DFT results

MACE-MPA-0 (machine-learned potential) gives ScPt7 (space group Fm-3m) a GH of 63.08 GPa, a Young's modulus (Voigt–Reuss–Hill average) of 172.4 GPa, a C11 of 270.4 GPa, a C12 of 187.5 GPa, a C44 of 83.64 GPa and a Poisson's ratio from the Hill-averaged bulk and shear moduli of 0.366. DFT-PBEsol gives RbKCa2Sb2 (space group P4mm) a GH of 9.64 GPa, a Young's modulus (Voigt–Reuss–Hill average) of 24.91 GPa, a C11 of 39.52 GPa, a C12 of 4.85 GPa and a C13 of 14.58 GPa. PET-MAD-S 1.6 (machine-learned potential) gives LaY3PSbBi2 (space group Pm) a GH of 32.51 GPa, a Young's modulus (Voigt–Reuss–Hill average) of 81.44 GPa, a highest zone-center phonon frequency of the computed cell of 219.0 1/cm, a La4PSbBi2–Y4PSbBi2 mixing energy (P2/m endmembers as reference) of 0.897 meV atom⁻¹, a Poisson's ratio from the Hill-averaged bulk and shear moduli of 0.253 and a longitudinal sound velocity vl (polycrystalline) of 3.820 km/s. rVV10 gives BiSb3P4Se4 (space group P1) a GH of 11.04 GPa, a Young's modulus (Voigt–Reuss–Hill average) of 28.13 GPa and a Poisson's ratio from the Hill-averaged bulk and shear moduli of 0.275. PET-MAD-S 1.6 (machine-learned potential) predicts that TiPd4 (space group I4/m) has a GH of 57.24 GPa, a Young's modulus (Voigt–Reuss–Hill average) of 153.5 GPa, a C11 of 218.2 GPa, a C12 of 113.7 GPa, a C13 of 143.0 GPa and a C33 of 210.3 GPa. PET-MAD-S 1.6 (machine-learned potential) gives Ti2Au2In3Ga (space group Fmmm) a GH of 34.97 GPa, a Young's modulus (Voigt–Reuss–Hill average) of 93.37 GPa, a highest zone-center phonon frequency of the computed cell of 235.2 1/cm, a TiAuIn2–TiAuGa2 mixing energy (P4/mmm endmembers as reference) of 24.73 meV atom⁻¹, a Poisson's ratio from the Hill-averaged bulk and shear moduli of 0.335 and a longitudinal sound velocity vl (polycrystalline) of 3.718 km/s. DFT-PBEsol gives CuHg2BS4 (space group I-4) a GH of 29.49 GPa, a Young's modulus (Voigt–Reuss–Hill average) of 79.21 GPa, a C11 of 114.9 GPa, a C12 of 73.05 GPa and a C13 of 70.85 GPa. rigid-ion Morse (force field) gives CaMgTi2O6 (space group R3) a GH of 70.93 GPa, a Young's modulus (Voigt–Reuss–Hill average) of 183.7 GPa, a highest zone-center phonon frequency of the computed cell of 791.9 1/cm, a MgTiO3–CaTiO3 mixing energy (R-3 endmembers as reference) of 18.16 meV atom⁻¹, a Poisson's ratio from the Hill-averaged bulk and shear moduli of 0.295 and a longitudinal sound velocity vl (polycrystalline) of 8.110 km/s.